Relaxed structures from a DFT study of SiHI2 adsorbed on Ni/Si-terminated NiSi(111) precovered with 0.6 iPr-dad per nm²

They can include metastable forms and reference structures, such as a clean host or a free molecule. Learned potentials proposed many of the starting structures, and made any amorphous part.

A slab (C8H17I2N2Ni56Si65), relaxed in rev-vdW-DF2 with the first 68 atoms held:
150
Lattice="12.7812 0 0 -2.3901 12.0786 0 0 0 25" pbc="T T F"
Si 12.391 1.375 6
Si 5.402 4.395 6
Si 11.195 7.415 6
Si 4.207 10.434 6
Ni 7.761 0.351 6.214
Ni 0.773 3.371 6.214
Ni 6.566 6.391 6.214
Ni -0.422 9.41 6.214
Si 2.795 2.331 6.349
Si 8.588 5.351 6.349
Si 1.6 8.37 6.349
Si 7.393 11.39 6.349
Si 8.068 2.721 6.425
Si 1.08 5.741 6.425
Si 6.873 8.76 6.425
Si -0.115 11.78 6.425
Ni 10.09 1.681 6.56
Ni 3.102 4.701 6.56
Ni 8.895 7.721 6.56
Ni 1.907 10.74 6.56
Si 5.46 0.657 6.774
Si 11.253 3.677 6.774
Si 4.265 6.697 6.774
Si 10.058 9.716 6.774
Ni 4.741 2.824 7.511
Ni 10.534 5.844 7.511
Ni 3.546 8.863 7.511
Ni 9.339 11.883 7.511
Ni 1.213 1.257 7.78
Ni 7.007 4.277 7.78
Ni 0.018 7.296 7.78
Ni 5.811 10.316 7.78
Si 7.483 0.404 8.517
Si 0.494 3.424 8.517
Si 6.288 6.443 8.517
Si -0.701 9.463 8.517
Ni 8.646 2.4 8.731
Ni 1.658 5.42 8.731
Ni 7.451 8.439 8.731
Ni 0.463 11.459 8.731
Si 10.668 1.36 8.866
Si 3.16 1.75 8.942
Si 3.68 4.379 8.866
Si 8.953 4.77 8.942
Si 9.473 7.399 8.866
Si 1.965 7.789 8.942
Si 2.485 10.419 8.866
Si 7.758 10.809 8.942
Ni 5.182 0.71 9.077
Ni 10.975 3.73 9.077
Ni 3.987 6.749 9.077
Ni 9.78 9.769 9.077
Si 6.345 2.706 9.291
Si -0.643 5.725 9.291
Si 5.15 8.745 9.291
Si -1.838 11.765 9.291
Ni -0.167 1.853 10.028
Ni 5.627 4.873 10.028
Ni -1.362 7.892 10.028
Ni 4.432 10.912 10.028
Ni 9.087 0.286 10.296
Ni 2.099 3.305 10.296
Ni 7.892 6.325 10.296
Ni 0.903 9.345 10.296
Si 8.368 2.453 11.033
Si 1.38 5.472 11.033
Si 7.173 8.492 11.033
Si 0.185 11.512 11.033
Ni 3.733 1.421 11.239
Ni 2.544 7.46 11.214
Ni 9.526 4.467 11.251
Ni 8.32 10.498 11.268
Si 5.744 0.348 11.43
Si 11.543 3.397 11.407
Si 4.544 6.409 11.411
Si 10.337 9.43 11.418
Si 11.027 0.784 11.463
Si 4.033 3.787 11.45
Si 9.833 6.833 11.459
Si 2.846 9.809 11.488
Ni 6.062 2.728 11.577
Ni -0.93 5.772 11.579
Ni 4.876 8.767 11.579
Ni -2.131 11.801 11.578
Si 7.247 4.72 11.73
Si 1.44 1.724 11.792
Si 0.264 7.763 11.788
Si 6.033 10.787 11.756
Ni 0.695 3.905 12.539
Ni -0.496 9.941 12.541
Ni 7.672 0.9 12.575
Ni 6.424 6.935 12.671
Ni 9.954 2.347 12.818
Ni 2.953 5.31 12.85
Ni 1.75 11.349 12.849
Ni 8.728 8.377 12.86
Si 3.389 1.316 13.636
Si 2.249 7.384 13.608
Ni 11.5 0.454 13.686
Ni 4.491 3.419 13.671
Si 9.244 4.375 13.662
Ni 10.304 6.482 13.676
Ni 3.385 9.476 13.719
Si 7.951 10.445 13.669
Ni 6.88 4.494 13.886
Si -0.516 5.373 13.944
Ni 5.637 10.773 13.933
Si -1.747 11.391 13.941
Ni 1.045 1.589 13.985
Si 6.362 2.255 13.98
Si 11.895 2.827 14.013
Si 4.921 5.684 13.998
Ni -0.142 7.647 13.97
Si 5.483 8.56 14.025
Si 10.7 8.869 13.982
Si 3.668 11.868 14.035
Si 9.284 0.613 14.233
Si 2.286 3.506 14.24
Si 8.077 6.51 14.187
Si 1.138 9.532 14.235
N 4.962 6.359 15.615
C 5.542 7.668 15.85
N 7.918 7.035 15.971
H 9.964 6.721 16.052
H 3.944 4.724 16.34
H 2.289 6.573 16.297
C 6.885 7.697 16.431
Si 9.273 1.31 16.473
H 4.876 8.307 16.454
H 9.994 2.607 16.688
C 4.248 5.713 16.737
C 9.166 6.914 16.793
H 9.543 9.055 16.89
H 8.766 4.792 17.1
C 2.978 6.461 17.148
H 7.051 8.349 17.299
I 7.03 1.649 17.533
H 3.199 7.464 17.547
H 6.064 4.894 17.61
C 9.534 8.177 17.553
C 9.04 5.682 17.686
C 5.18 5.466 17.922
H 2.454 5.899 17.936
I 8.11 11.74 17.878
H 10.547 8.052 17.962
H 10.003 5.485 18.179
H 5.51 6.416 18.375
H 8.86 8.379 18.399
H 8.274 5.834 18.462
H 4.655 4.896 18.703

A slab (C8H17I2N2Ni56Si65), relaxed in rev-vdW-DF2 with the first 68 atoms held:
150
Lattice="12.7812 0 0 -2.3901 12.0786 0 0 0 25" pbc="T T F"
Si 12.391 1.375 6
Si 5.402 4.395 6
Si 11.195 7.415 6
Si 4.207 10.434 6
Ni 7.761 0.351 6.214
Ni 0.773 3.371 6.214
Ni 6.566 6.391 6.214
Ni -0.422 9.41 6.214
Si 2.795 2.331 6.349
Si 8.588 5.351 6.349
Si 1.6 8.37 6.349
Si 7.393 11.39 6.349
Si 8.068 2.721 6.425
Si 1.08 5.741 6.425
Si 6.873 8.76 6.425
Si -0.115 11.78 6.425
Ni 10.09 1.681 6.56
Ni 3.102 4.701 6.56
Ni 8.895 7.721 6.56
Ni 1.907 10.74 6.56
Si 5.46 0.657 6.774
Si 11.253 3.677 6.774
Si 4.265 6.697 6.774
Si 10.058 9.716 6.774
Ni 4.741 2.824 7.511
Ni 10.534 5.844 7.511
Ni 3.546 8.863 7.511
Ni 9.339 11.883 7.511
Ni 1.213 1.257 7.78
Ni 7.007 4.277 7.78
Ni 0.018 7.296 7.78
Ni 5.811 10.316 7.78
Si 7.483 0.404 8.517
Si 0.494 3.424 8.517
Si 6.288 6.443 8.517
Si -0.701 9.463 8.517
Ni 8.646 2.4 8.731
Ni 1.658 5.42 8.731
Ni 7.451 8.439 8.731
Ni 0.463 11.459 8.731
Si 10.668 1.36 8.866
Si 3.16 1.75 8.942
Si 3.68 4.379 8.866
Si 8.953 4.77 8.942
Si 9.473 7.399 8.866
Si 1.965 7.789 8.942
Si 2.485 10.419 8.866
Si 7.758 10.809 8.942
Ni 5.182 0.71 9.077
Ni 10.975 3.73 9.077
Ni 3.987 6.749 9.077
Ni 9.78 9.769 9.077
Si 6.345 2.706 9.291
Si -0.643 5.725 9.291
Si 5.15 8.745 9.291
Si -1.838 11.765 9.291
Ni -0.167 1.853 10.028
Ni 5.627 4.873 10.028
Ni -1.362 7.892 10.028
Ni 4.432 10.912 10.028
Ni 9.087 0.286 10.296
Ni 2.099 3.305 10.296
Ni 7.892 6.325 10.296
Ni 0.903 9.345 10.296
Si 8.368 2.453 11.033
Si 1.38 5.472 11.033
Si 7.173 8.492 11.033
Si 0.185 11.512 11.033
Ni 3.725 1.429 11.246
Ni 9.532 4.434 11.207
Ni 2.538 7.485 11.268
Ni 8.338 10.502 11.26
Si 5.735 0.364 11.414
Si 11.543 3.378 11.409
Si 4.55 6.407 11.416
Si 9.829 6.807 11.443
Si 10.339 9.434 11.416
Si 11.045 0.765 11.452
Si 4.025 3.807 11.453
Si 2.847 9.847 11.451
Ni 6.055 2.75 11.576
Ni -0.933 5.749 11.59
Ni 4.859 8.784 11.577
Ni -2.111 11.79 11.584
Si 0.256 7.74 11.738
Si 1.434 1.744 11.777
Si 7.249 4.735 11.818
Si 6.057 10.762 11.764
Ni 7.681 0.873 12.545
Ni 0.691 3.913 12.538
Ni 6.495 6.911 12.527
Ni -0.566 9.959 12.683
Ni 9.943 2.298 12.801
Ni 8.747 8.329 12.845
Ni 1.735 11.369 12.846
Ni 2.97 5.352 12.863
Si 3.345 1.343 13.637
Si 9.259 4.337 13.587
Ni 11.536 0.412 13.693
Ni 4.47 3.433 13.658
Ni 10.293 6.438 13.676
Si 2.224 7.376 13.682
Ni 3.303 9.458 13.669
Si 8.004 10.391 13.658
Si 6.324 2.221 13.896
Ni -0.113 7.506 13.898
Si 5.264 8.357 13.942
Ni 5.651 10.636 13.942
Ni 1.038 1.717 13.962
Si 11.85 2.815 14.037
Si -0.605 5.267 14.001
Si 4.94 5.817 14.025
Si 10.719 8.695 14.004
Si -1.543 11.583 14.017
Si 3.705 11.818 13.967
Ni 6.87 4.535 14.123
Si 9.297 0.525 14.17
Si 8.089 6.513 14.165
Si 1.082 9.535 14.217
Si 2.282 3.589 14.256
N 10.741 9.369 15.618
C -1.502 10.69 15.85
H 2.972 10.048 16.049
N 0.904 10.162 15.973
Si 7.168 3.762 16.163
H 9.747 7.716 16.335
H 8.109 9.596 16.387
C -0.161 10.792 16.409
H -2.19 11.32 16.438
I 8.783 1.528 16.63
H 4.68 0.317 16.739
C 10.065 8.694 16.744
C 2.164 10.217 16.783
H 6.078 3.167 17.008
H 2.018 8.091 17.232
C 8.81 9.43 17.22
H -0.017 11.5 17.234
H -0.872 7.847 17.525
C 2.412 11.563 17.451
H 9.048 10.406 17.672
C 2.168 9.044 17.761
H 3.451 11.586 17.812
I 8.348 5.22 17.879
C 11.039 8.416 17.887
H 8.294 8.827 17.981
H 3.138 9.001 18.279
H -1.386 9.354 18.346
H 1.76 11.737 18.321
H 1.373 9.155 18.514
H 10.542 7.831 18.675

A slab (C8H17I2N2Ni56Si65), relaxed in rev-vdW-DF2 with the first 68 atoms held:
150
Lattice="12.7812 0 0 -2.3901 12.0786 0 0 0 25" pbc="T T F"
Si 12.391 1.375 6
Si 5.402 4.395 6
Si 11.195 7.415 6
Si 4.207 10.434 6
Ni 7.761 0.351 6.214
Ni 0.773 3.371 6.214
Ni 6.566 6.391 6.214
Ni -0.422 9.41 6.214
Si 2.795 2.331 6.349
Si 8.588 5.351 6.349
Si 1.6 8.37 6.349
Si 7.393 11.39 6.349
Si 8.068 2.721 6.425
Si 1.08 5.741 6.425
Si 6.873 8.76 6.425
Si -0.115 11.78 6.425
Ni 10.09 1.681 6.56
Ni 3.102 4.701 6.56
Ni 8.895 7.721 6.56
Ni 1.907 10.74 6.56
Si 5.46 0.657 6.774
Si 11.253 3.677 6.774
Si 4.265 6.697 6.774
Si 10.058 9.716 6.774
Ni 4.741 2.824 7.511
Ni 10.534 5.844 7.511
Ni 3.546 8.863 7.511
Ni 9.339 11.883 7.511
Ni 1.213 1.257 7.78
Ni 7.007 4.277 7.78
Ni 0.018 7.296 7.78
Ni 5.811 10.316 7.78
Si 7.483 0.404 8.517
Si 0.494 3.424 8.517
Si 6.288 6.443 8.517
Si -0.701 9.463 8.517
Ni 8.646 2.4 8.731
Ni 1.658 5.42 8.731
Ni 7.451 8.439 8.731
Ni 0.463 11.459 8.731
Si 10.668 1.36 8.866
Si 3.16 1.75 8.942
Si 3.68 4.379 8.866
Si 8.953 4.77 8.942
Si 9.473 7.399 8.866
Si 1.965 7.789 8.942
Si 2.485 10.419 8.866
Si 7.758 10.809 8.942
Ni 5.182 0.71 9.077
Ni 10.975 3.73 9.077
Ni 3.987 6.749 9.077
Ni 9.78 9.769 9.077
Si 6.345 2.706 9.291
Si -0.643 5.725 9.291
Si 5.15 8.745 9.291
Si -1.838 11.765 9.291
Ni -0.167 1.853 10.028
Ni 5.627 4.873 10.028
Ni -1.362 7.892 10.028
Ni 4.432 10.912 10.028
Ni 9.087 0.286 10.296
Ni 2.099 3.305 10.296
Ni 7.892 6.325 10.296
Ni 0.903 9.345 10.296
Si 8.368 2.453 11.033
Si 1.38 5.472 11.033
Si 7.173 8.492 11.033
Si 0.185 11.512 11.033
Ni 3.733 1.418 11.236
Ni 2.539 7.467 11.215
Ni 9.517 4.471 11.253
Ni 8.322 10.501 11.253
Si 5.744 0.347 11.426
Si 11.539 3.404 11.402
Si 4.53 6.403 11.401
Si 10.348 9.439 11.414
Si 11.021 0.795 11.467
Si 4.04 3.788 11.454
Si 9.827 6.833 11.475
Si 2.854 9.803 11.503
Ni 6.057 2.722 11.57
Ni -0.935 5.779 11.588
Ni 4.881 8.764 11.574
Ni -2.133 11.807 11.584
Si 1.444 1.723 11.784
Si 7.239 4.726 11.76
Si 0.262 7.766 11.793
Si 6.031 10.79 11.753
Ni 0.692 3.911 12.527
Ni 7.67 0.913 12.572
Ni -0.488 9.939 12.554
Ni 6.393 6.927 12.659
Ni 9.953 2.377 12.825
Ni 2.949 5.311 12.846
Ni 8.721 8.409 12.83
Ni 1.765 11.335 12.855
Si 3.391 1.289 13.637
Si 2.283 7.392 13.602
Si 7.965 10.486 13.635
Ni 11.495 0.472 13.697
Ni 4.49 3.403 13.678
Si 9.162 4.397 13.667
Ni 10.267 6.5 13.712
Ni 3.443 9.467 13.75
Ni 6.826 4.573 13.916
Si -0.559 5.365 13.947
Ni 5.651 10.813 13.928
Si -1.766 11.38 13.947
Ni 1.03 1.575 13.97
Si 6.424 2.321 13.955
Si 11.889 2.843 14.027
Ni -0.128 7.638 13.976
Si 5.618 8.596 14.03
Si 10.7 8.856 13.996
Si 3.673 11.887 14.03
Si 4.838 5.688 14.073
Si 9.279 0.665 14.239
Si 2.281 3.46 14.168
Si 8.042 6.632 14.209
Si 1.171 9.522 14.245
H 2.727 5.159 15.822
N 7.46 7.132 15.771
N 4.476 6.274 15.851
C 6.263 7.952 15.855
C 5.068 7.297 16.406
H 6.462 8.878 16.42
Si 9.154 1.001 16.562
C 3.372 5.599 16.603
H 9.156 6.373 16.65
H 9.287 8.879 16.741
H 4.568 3.79 16.817
H 2.182 7.418 16.82
C 8.279 6.959 16.989
I 10.305 3.12 17.259
H 4.608 7.725 17.304
H 7.473 12.004 17.325
C 3.961 4.464 17.439
C 2.502 6.551 17.418
C 8.798 8.292 17.535
I 6.868 1.054 17.585
H 7.208 5.18 17.641
H 1.599 6.004 17.727
H 3.146 3.878 17.889
H 7.991 8.901 17.971
C 7.553 6.139 18.055
H 4.594 4.863 18.247
H 2.998 6.904 18.334
H 9.536 8.11 18.33
H 6.684 6.689 18.452
H 8.225 5.928 18.9
